DFT results

Calculations on Lu2YFr3S6 (#12) with HSE06 yield an atomic volume of 29.1 Å3/atom.
Calculations on MgGe2I6 (#12) with r²SCAN+rVV10 yield an atomic volume of 35.3 Å3/atom.
Calculations on NiMgO3 (#148) with PBEsol yield an atomic volume of 9.3 Å3/atom.
Calculations on AuCuRb2IBr5 (#42) with PET-OMat-S (machine-learned potential) yield an atomic volume of 35.0 Å3/atom.
Calculations on AlIrSrBa (#8) with HSE06 yield an atomic volume of 35.1 Å3/atom.
With PBEsol, we obtain for NiIrY2 (#225) an atomic volume of 19.0 Å3/atom.
With PET-OMat-S (machine-learned potential), we obtain for PdNi3Rh8Ti4 (#139) an atomic volume of 13.7 Å3/atom.
Calculations on MnRbSe2 (#119) with r2SCAN yield an atomic volume of 28.4 Å3/atom.
With HSE06, we obtain for ZnHgCd2Te4 (#1) an atomic volume of 33.7 Å3/atom.
With r2SCAN, we obtain for LaCa5N4 (#12) an atomic volume of 20.5 Å3/atom.
Calculations on SnSiS2Se2 (P-1) with HSE06+D3 yield an atomic volume of 22.9 Å3/atom.
Calculations on ZnCd4Se2S2Te (#5) with PBEsol yield an atomic volume of 26.6 Å3/atom.